First-principles data

We ran r2SCAN on the Si-O pair (Si on Cu's site and interstitial O) in Cu (Fm-3m) (108-site supercell, 1.65 Å apart, sharing no host neighbours, O beside 3 Cu) and found that its minimum O-Cu distance is 1.92 Å.